HfZrTi2O8 [P2] by TPSS (remark: doubtful: it includes the strain energy of another functional's geometry) → formation energy -3.3 eV per atom
Ag4Cu5SbSn2 [Cm, No. 8], -4.5% biaxial strain in the (001) plane by DFT-PBEsol → lattice constant a 13.83 Å, lattice constant b 3.918 Å, lattice constant c 7.968 Å, density 9.799 g/cm³, mean distance to the nearest neighbour 2.671 Å, shortest distance from Sb to its first shell of neighbours 2.634 Å
Ir3O8Ru [C2/m, No. 12], +1.5% shear strain between [001] and [100] by TPSS → calculated band gap 0.0 eV
CaO6PbSrTi [I-4, No. 82], -2.25% biaxial strain in the (001) plane by DFT-HSE06 (remark: doubtful: it includes the strain energy of another functional's geometry) → energy relative to the unstrained cell 12.54 meV/atom
BaPbTiSnO6 [I-4m2] by PBE0 → calculated band gap 5.0 eV
Ta3NbC2N2 [P3m1], +1% uniaxial strain along [0001] by DFT-PBE → mean transverse strain -0.445 %
Ba2SrTi3O9 [Cmmm], -0.75% uniaxial strain along [001] by DFT-PBE → electron effective mass 0.60 electron masses
Hf3Zr2S3Se7 [P3m1], +1.5% biaxial strain in the (0001) plane by r²SCAN+D3(BJ) → volume 25 Å³ per atom